DFT results

* ilmenite-type MgGeO3 [R-3], (0001) surface, 9.2 Å film: DFT-LDA electron affinity 2.18 eV
* NiPS4 [C2/m], sheet, 1 layer: HSE06 hybrid DFT magnetic moment per atom 0.17 μB per atom
* rhombohedral Ga2Al5 [#166], neutral vacant Ga site, Ga-rich environment, 28 atoms per supercell: MACE-MPA-0 (machine-learned potential) E_form 0.40 eV
* TlGaSeTe, As substituting for Te in a sheet, 11.1% As: PBE+D3(BJ) electronic DOS in a window of about ±0.4 eV centered on the Fermi energy 0.119 states/eV per atom
* Ba2AlAs, (010) thin film, approximately 8 Å thick, indexed in the ordered unit cell, with In on the outermost Al sites: DFT-LDA electronic DOS in a window of about ±0.2 eV centered on the Fermi energy 0.951 states/eV per atom
* tetragonal IrNiAs [#129], neutral As-on-Ir antisite defect, relative to the pure elements, supercell of 24 atoms: DFT (PBE) (remark: doubtful: it includes the strain energy of another functional's geometry) E_form 1.79 eV
* cubic cesium iodide(001) surface [#225], 11.7 Å thick: r2SCAN meta-GGA average nearest-neighbor distance 3.867 Å, slab thickness d between the centres of the outermost atoms 7.757 Å, minimum atomic pair distance r_min 3.855 Å
* In2SeS [Pmn21], neutral In vacancy (next to 1 In and 3 Se), 32-atom cell: r2SCAN+D3(BJ) (remark: doubtful) calculated largest energy gap near the Fermi level 0.860 eV, calculated energy separation between the highest filled and lowest empty states 0.000 eV
* WSSe [C2/m]: PET-MAD-S 1.6+D3(BJ) (machine-learned potential) E_f -0.82 eV atom⁻¹
* In3P2Sb [P3m1], Si substituting for Sb, 1 in 4: r2SCAN meta-GGA a 4.270 Å, unit-cell edge length c 10.64 Å, ⟨d_NN⟩ (dopant site, 4-fold coordination) 2.565 Å, ΔV/V (per-atom volumes) -2.519 %
* monoclinic Ni3Sn2Sb2(001) surface [#12], 15.1 Å thick: DFT (PBE) (remark: doubtful: it includes the strain energy of another functional's geometry) surface energy per unit area 0.63 J/m²
* rhombohedral ordered AlP0.5Sb0.5(11-20) surface [#160], 10.3 Å thick: rSCAN (remark: doubtful: it includes the strain energy of another functional's geometry) surface energy per unit area 0.64 J/m²
* monoclinic SrLiFeO3 [#10]: DFT (PBEsol) a 5.945 Å, b 3.427 Å, unit-cell edge length c 7.919 Å, cell angle beta (conventional cell) 108.6 deg
* Sc4Au4Sn3Ge [P-43m]: r2SCAN meta-GGA average volume per atom 21.9 Å³/atom
* tetragonal niobium phosphide [#109]: DFT (PBEsol) (remark: doubtful: it includes the strain energy of another functional's geometry) E_f -1.11 eV atom⁻¹
* tetragonal sodium carbide(110) surface [#142], 11.9 Å thick: DFT-LDA electron affinity 1.95 eV